Simulation summary

At the r2SCAN+rVV10 level, Ba$_2$BiCl (space group R$\bar{3}$m) (gap: own, wavelength: 2000, thickness: 500) shows an optical birefringence at 2000 nm of 0.011.